PBEsol on HSE06 geometries run on monoclinic zirconium dioxide [P2₁/c], Hᵢ-Hᵢ pair, charge +1, spin 1/2, about C1 symmetry, nucleus: Zr with 7 O at 2.05 to 2.29 Å, 3.32 Å from the atom with the most spin (remark: not checked against measurements; this charge is never the stable one) finished: ⁹¹Zr nuclear quadrupole coupling constant (NQCC) = -21.1 MHz